r²SCAN predicts that the (10-11) surface of MgCN2 (space group P63/mmc) (ending in half a plane of Mg over N) has an E_SS − E_V (filled surface states) of 0.24 eV, a bulk CBM minus lowest unoccupied surface-state energy of 0.95 eV and a mean in-plane tensile surface stress of -0.4 N/m. r²SCAN gives the O7SbSc3 (011) surface (space group C2221) (outermost layer 3 O, subsurface O) an E_SS − E_V (filled surface states) of 0.11 eV, a bulk CBM minus lowest unoccupied surface-state energy of 0.47 eV and a mean in-plane tensile surface stress of 4.6 N/m. r²SCAN gives the Mg3O4Zn (241) surface (space group Cmmm) (outermost layer Mg3O4Zn, subsurface Mg3O4Zn) an E_SS − E_V (filled surface states) of 0.92 eV, a bulk CBM minus lowest unoccupied surface-state energy of 1.25 eV and a mean in-plane tensile surface stress of 1.4 N/m. r²SCAN gives the H2O3PRb (011) surface (space group P21/c) (outermost layer H, subsurface H and O) an E_SS − E_V (filled surface states) of 0.38 eV and a mean in-plane tensile surface stress of 0.0 N/m. r²SCAN predicts that the LaO9P3 (010) surface (space group C2221) (outermost layer 2 O, subsurface 2 P) has an E_SS − E_V (filled surface states) of 1.27 eV, a bulk CBM minus lowest unoccupied surface-state energy of 0.12 eV and a mean in-plane tensile surface stress of 1.4 N/m. r²SCAN predicts that the (010) surface of Ca2P2Se6 (space group P21/c) (ending in Se over Se and CaP) has an E_SS − E_V (filled surface states) of 0.18 eV and a mean in-plane tensile surface stress of 0.0 N/m. r²SCAN+rVV10 predicts that the C10H8Br4CdN2 (001) surface (space group P21/c) (outermost layer H, subsurface H) has an E_SS − E_V (filled surface states) of 0.26 eV, a bulk CBM minus lowest unoccupied surface-state energy of 0.16 eV and a mean in-plane tensile surface stress of 0.1 N/m. r²SCAN gives the Ba2H3NO6 (20-21) surface (space group P-62m) (outermost layer half a plane of OH, subsurface O) an E_SS − E_V (filled surface states) of 0.18 eV and a mean in-plane tensile surface stress of 0.3 N/m.